Ni₂Te₃O₈ (C2/c), (111) surface plane by DFT-r2SCAN => H₂O adsorption energy (ΔE_ads) at a cationic metal or metalloid center -0.90 eV, CO adsorption energy (ΔE_ads) at a cationic metal or metalloid center -0.64 eV, relative energy of adsorption ΔE_ad(CO) − ΔE_ad(H₂O) at a surface metal or metalloid ion 0.27 eV
Cu3Co3Te2O12 (R-3), (0001) surface, on: cation by r²SCAN+U => H₂O adsorption energy (ΔE_ads) at a cationic metal or metalloid center -0.76 eV, NH₃ adsorption energy (ΔE_ads) at a cationic metal or metalloid center -1.14 eV
Ba₂LaTaO₆ (C2/m), (11-1) surface plane by DFT-r2SCAN (remark: with the H2O split) => H₂O adsorption energy (ΔE_ads) at a cationic metal or metalloid center -1.71 eV, relative energy of adsorption ΔE_ad(CO) − ΔE_ad(H₂O) at a surface metal or metalloid ion 1.31 eV
Ac₆NpO₁₂ (R-3), (0001) surface plane by DFT-r2SCAN (remark: with the H2O split) => H₂O adsorption energy (ΔE_ads) at a cationic metal or metalloid center -1.07 eV, relative energy of adsorption ΔE_ad(H₂O) − ΔE_ad(NH₃) at a surface metal or metalloid ion -0.45 eV
rhombohedral YOF, (0001) surface plane by DFT-r2SCAN => H₂O adsorption energy (ΔE_ads) at a cationic metal or metalloid center -0.61 eV, NH₃ adsorption energy (ΔE_ads) at a cationic metal or metalloid center -0.61 eV, relative energy of adsorption ΔE_ad(H₂O) − ΔE_ad(NH₃) at a surface metal or metalloid ion 0.00 eV
3R-CuScO₂, (01-12) surface plane by DFT-r2SCAN => H₂O adsorption energy (ΔE_ads) at a cationic metal or metalloid center -0.82 eV, NH₃ adsorption energy (ΔE_ads) at a cationic metal or metalloid center -0.91 eV, relative energy of adsorption ΔE_ad(H₂O) − ΔE_ad(NH₃) at a surface metal or metalloid ion 0.09 eV
Gd2Mn2O7 (Fd-3m), (211) surface by DFT-r2SCAN (remark: with the H2O split) => H₂O adsorption energy (ΔE_ads) at a cationic metal or metalloid center -3.03 eV
CaV₂O₄ (Fddd), (001) surface plane by r²SCAN+U (remark: with the H2O split) => H₂O adsorption energy (ΔE_ads) at a cationic metal or metalloid center -0.96 eV, relative energy of adsorption ΔE_ad(H₂O) − ΔE_ad(NH₃) at a surface metal or metalloid ion -0.09 eV